We ran PET-OMAD-S (machine-learned potential) on cubic BaO<sub>3</sub>Ti (uniaxial ε_[110] = +1%, ε<sub>⊥</sub> = 0) and found that its strain-induced change in total energy is 1.250 meV atom⁻¹ and its uniaxial normal stress (compression negative) is 3.143 GPa. When CdI2-type Se<sub>2</sub>Sn (+2.25% axial strain in the [11-20] direction) is calculated with PET-OMat-S+D3(BJ) (machine-learned potential), the strain-induced change in total energy is 2.248 meV atom⁻¹ and the uniaxial normal stress (compression negative) is 1.307 GPa. When Ga3Al4PAs6 (space group Cm) (-1% biaxial strain in the (100) plane) is calculated with DFT-PBE, the strain-induced change in total energy is 2.282 meV atom⁻¹ and the average in-plane stress (tensile positive) is -1.534 GPa. We ran DFT-PBEsol on the calcium indium silicide CaIn<sub>2</sub>Si<sub>2</sub> (space group P4mm, no. 99) (+2% equibiaxial strain in (001)) and found that its strain-induced change in total energy is 5.965 meV atom⁻¹ and its average in-plane stress (tensile positive) is 1.866 GPa. We ran PET-OMat-S (machine-learned potential) on a sheet of BN (+2% biaxial strain in its plane) and found that its strain-induced change in total energy is 22.55 meV atom⁻¹ and its mean in-plane stress (σ<sub>xx</sub> + σ<sub>yy</sub>)/2 (negative in compression) is 6.332 N/m. When Ta2O5 (space group Cmmm) (+1.6% biaxial strain in the (001) plane, other dimensions held) is calculated with PET-OMAD-S (machine-learned potential), the strain-induced change in total energy is 11.93 meV atom⁻¹ and the average in-plane stress (tensile positive) is 8.335 GPa. We ran DFT-PBEsol on SnGe3Se4 (space group C2/m) (+1% biaxial strain in the (001) plane) and found that its strain-induced change in total energy is 1.701 meV atom⁻¹ and its average in-plane stress (tensile positive) is 1.267 GPa. We ran PET-OMat-S (machine-learned potential) on CuPt-type As<sub>2</sub>GaIn (+2.4% equibiaxial strain in (0001)) and found that its strain-induced change in total energy is 10.65 meV atom⁻¹ and its average in-plane stress (tensile positive) is 2.566 GPa. We ran PET-MAD-S 1.6 (machine-learned potential) on B<sub>2</sub>Mg<sub>3</sub>O<sub>6</sub> (space group Pnnm, no. 58) (-0.75% equibiaxial strain in (010)) and found that its strain-induced change in total energy is 1.086 meV atom⁻¹ and its average in-plane stress (tensile positive) is -2.520 GPa. When Ge<sub>3</sub>Si<sub>7</sub> (space group R3m, no. 160) (+3% equibiaxial strain in (0001)) is calculated with Tersoff (force field), the strain-induced change in total energy is 22.90 meV atom⁻¹ and the average in-plane stress (tensile positive) is 5.638 GPa. We ran PET-OMAD-S+D3(BJ) (machine-learned potential) on the tin magnesium oxide Sn<sub>5</sub>MgO<sub>6</sub> (space group P4mm, no. 99) (+2.25% (001) biaxial strain, out-of-plane dimension fixed) and found that its strain-induced change in total energy is 9.707 meV atom⁻¹ and its average in-plane stress (tensile positive) is 4.055 GPa. We ran DFT (r2SCAN) on GaAlAsSb (space group R3m) (+6.75% shear strain between [0001] and [1-100]) and found that its strain-induced change in total energy is 11.79 meV atom⁻¹ and its shear stress τ is 2.100 GPa. We ran PET-MAD-S 1.6+D3(BJ) (machine-learned potential) on wurtzite CdS (space group P63mc) (-0.8% biaxial strain in the (0001) plane) and found that its strain-induced change in total energy is 0.914 meV atom⁻¹ and its average in-plane stress (tensile positive) is -0.735 GPa. We ran PET-OMat-S (machine-learned potential) on Li2VCrO4 (space group C2/m) (+1.5% uniaxial strain along [001]) and found that its strain-induced change in total energy is 1.359 meV atom⁻¹ and its uniaxial normal stress (compression negative) is 3.077 GPa. When Al<sub>6</sub>As<sub>2</sub>N<sub>3</sub>P (space group Cm, no. 8) (-4.5% axial strain in the [001] direction) is calculated with DFT-PBEsol, the strain-induced change in total energy is 11.94 meV atom⁻¹ and the uniaxial normal stress (compression negative) is -5.415 GPa. We ran PET-OMat-S (machine-learned potential) on the hafnium chromium nitride Hf<sub>2</sub>CrN<sub>3</sub> (space group P-3m1, no. 164) (+3% equibiaxial strain in (0001)) and found that its strain-induced change in total energy is 23.79 meV atom⁻¹ and its average in-plane stress (tensile positive) is 11.64 GPa.